Simulation summary

1. TlRh2O4 (Pmmn), (010) surface: DFT-r2SCAN specific surface energy 0.2 J m-2
2. (110)-oriented TiAlLaSrO6 surface (P4mm, no. 99): DFT-r2SCAN (remark: may be polar) specific surface energy 4.1 J m-2
3. (111)-oriented SnPdLi2 surface (F-43m, no. 216): DFT-r2SCAN specific surface energy 0.8 J m-2
4. Mg2SeS (P-6m2), (20-23) surface: r2SCAN+rVV10 specific surface energy 0.8 J m-2
5. (30-34)-oriented Na6SeS5 surface (P321, no. 150): r2SCAN+rVV10 specific surface energy 0.5 J m-2
6. (30-31)-oriented Mo3WN4 surface (P6_3mc, no. 186): DFT-PBEsol specific surface energy 2.4 J m-2
7. (100)-oriented antiperovskite Mg3SbN surface: DFT-r2SCAN (remark: may be polar) specific surface energy 1.2 J m-2
8. (10-14)-oriented Hg2Ag2Zr15Sb surface (R-3c, no. 167): r2SCAN+rVV10 specific surface energy 2.0 J m-2
9. (100)-oriented RuTiLa2O6 surface (P2_1/c, no. 14): DFT-r2SCAN specific surface energy 1.4 J m-2
10. tetra-auricupride (AuCu), (100) face: DFT-r2SCAN specific surface energy 1.3 J m-2
11. (331)-oriented Sr6Si2O9Te surface (Fm-3m, no. 225): DFT-r2SCAN (remark: perhaps lowered by a distortion) specific surface energy 1.0 J m-2
12. LaPd2Sb2 (P4/nmm), (100) surface: DFT-r2SCAN specific surface energy 0.8 J m-2
13. Mn9Pd10Ge8 (R3m), (11-20) surface: DFT-r2SCAN specific surface energy 1.4 J m-2
14. (010)-oriented ZrMg3Ca6Li2S12 surface (Cm, no. 8): r2SCAN+rVV10 specific surface energy 0.8 J m-2
15. (13-5)-oriented Ti2Ni5Mg12O21 surface (C2, no. 5): DFT-r2SCAN specific surface energy 1.1 J m-2
16. Cs2CaO2 (Ibam), (110) surface: r2SCAN+rVV10 specific surface energy 0.4 J m-2
17. (310)-oriented ε-dititanium nitride surface (P4_2/mnm, no. 136): DFT-r2SCAN specific surface energy 2.6 J m-2
18. (211)-oriented BiAg5F8 surface (I-4m2, no. 119): DFT-r2SCAN specific surface energy 0.5 J m-2
19. (311)-oriented SnAlLaBaO6 surface (F-43m, no. 216): DFT-r2SCAN specific surface energy 1.3 J m-2
20. CuBe4AlO6 (P63/mmc), (11-22) surface: r2SCAN+U specific surface energy 1.8 J m-2
21. (10-11)-oriented BiSn2Sr surface (R-3m, no. 166): r2SCAN+rVV10 specific surface energy 0.6 J m-2
22. (111)-oriented Zn8Ir4Sr surface (I4/mmm, no. 139): DFT-r2SCAN specific surface energy 1.4 J m-2
23. Ra2InPaO6 (Fm-3m), (210) surface: DFT-r2SCAN specific surface energy 1.1 J m-2
24. (140)-oriented SiH2S surface (Amm2, no. 38): r2SCAN+rVV10 specific surface energy 0.1 J m-2
25. (331)-oriented FeMnVSi surface (F-43m, no. 216), spin-restricted: DFT-r2SCAN specific surface energy 3.5 J m-2
26. BiCu2SbS4 (P21/m), (001) surface: r2SCAN+D4 specific surface energy 0.3 J m-2
27. LaRu3B2 (P6/mmm), (10-11) surface: DFT-r2SCAN specific surface energy 1.9 J m-2
28. (100)-oriented Zn2SeS surface (P-4m2, no. 115): r2SCAN+rVV10 specific surface energy 0.6 J m-2
29. NaTe2 (I4/mcm), (100) surface: DFT-r2SCAN (remark: perhaps lowered by a distortion) specific surface energy 0.2 J m-2
30. (01-11)-oriented Y2Ca9O12 surface (P-3m1, no. 164): DFT-r2SCAN specific surface energy 0.8 J m-2
31. wurtzite InN (P63mc), (20-21) surface: DFT-r2SCAN specific surface energy 1.8 J m-2
32. (001)-oriented AuCu4Sc3 surface (P4/mmm, no. 123): DFT-r2SCAN specific surface energy 1.6 J m-2